DFT results

We ran PBEsol on orthorhombic In₂AlSb₃ in C222₁, no. 20 and found that its K0 is 46 GPa. As measured, InAs (F-43m) has a bulk modulus of 58.4 GPa. When WZ indium arsenide is calculated with r2SCAN, the K0 is 57 GPa.